Task: estimate the r²SCAN result for CSi3 in #44.
Answer: V/N 15.0 Å³/atom

Q: What does AM05 give for gallium aluminum oxide (GaAlO2) in #166?
A: The V/N is 10.4 Å³/atom.